Formula	System	Functional	Remark	Result
gas-phase reaction ZnH(NEtMe) → ZnH(NHMe) + C2H4	-	r²SCAN-D4//PBE0-D3(BJ)	not checked against measurements	ΔH_rxn at 298 K 90.1 kJ mol⁻¹
the gas-phase reaction C6H5NH2 + SiF(OSiH3)3 → HF + Si(OSiH3)3(NHC6H5)	second reactant: a molecular model of a fluoride; surface modeled: silica	PBE0-D3(BJ)//ωB97X-D3(BJ)	not checked against measurements	Δ_rH(298 K) 69.0 kJ mol⁻¹
the gas-phase reaction CH3C(CH3)NCCH → CH3C(CH2)NCCH + H	-	RPBE//PBE0-D3(BJ)	-	Δ_rH(298 K) 326.6 kJ mol⁻¹
oxidative addition reaction Co(CO)₃ + Si₂H₆ → Co(SiH₃)₂(CO)₃ in the gas phase	-	PBE0-D3(BJ)//ωB97X-D3(BJ)	the same calculation in ωB97M-V missed its lab check on transition metals' reaction enthalpies; the bond is only partly broken in the product	Δ_rH(298 K) -72.3 kJ mol⁻¹
gas-phase reaction Al(CH3CH(CH2)CH3)2Br → Al(CH3CH(CH2)CH3)2 + Br	-	CCSD(T)//PBE0-D3(BJ)	not checked against measurements	Δ_rH(298 K) 446.6 kJ mol⁻¹
gas-phase reaction SiH3OH → SiHOH + H2	-	ωB97M(2)//PBE0-D3(BJ)	not checked against measurements	Δ_rH(298 K) 184.6 kJ mol⁻¹
gas-phase reaction P(nPr)3 → PH(nPr)2 + propene	-	CCSD(T)//PBE0-D3(BJ)	not checked against measurements	ΔH_rxn at 298 K 101.0 kJ mol⁻¹
the gas-phase protolysis Cu(Me-amd) + HI → CuI + HMe-amd	HMe-amd: N,N'-dimethylacetamidine, Me-amd: N,N'-dimethylacetamidinate	r²SCAN-D4//ωB97X-D3(BJ)	the same calculation in ωB97M-V missed its lab check on transition metals' reaction enthalpies	Δ_rH(298 K) -109.6 kJ mol⁻¹
gas-phase reaction MoCp2H2 + H2 → MoCpH3 + CpH	-	CCSD(T)//PBE0-D3(BJ)	not checked against measurements; a ground state's spin is unsure	ΔH_rxn at 298 K 349.6 kJ mol⁻¹
the gas-phase abstraction GeH4 + Cl → GeH3 + HCl	-	ωB97M-V//ωB97X-D3(BJ)	-	Δ_rH(298 K) -76.5 kJ mol⁻¹; ΔG_r at 1 bar and 100 °C -89.3 kJ mol⁻¹; ΔG_r at 1 bar and 200 °C -92.8 kJ mol⁻¹; ΔG_r at 1 bar and 300 °C -96.2 kJ mol⁻¹; ΔG_r at 1 bar and 400 °C -99.6 kJ mol⁻¹
the gas-phase reaction Nb(OEt)5 + SiH4 → NbH(OEt)4 + SiH3(OEt)	-	CCSD(T)//PBE0-D3(BJ)	not checked against measurements	ΔH_rxn at 298 K 40.7 kJ mol⁻¹
gas-phase reaction IrH(PF3)4 → IrH(PF3)3 + PF3	-	rev-vdW-DF2//PBE0-D3(BJ)	not checked against measurements	Δ_rH(298 K) 140.0 kJ mol⁻¹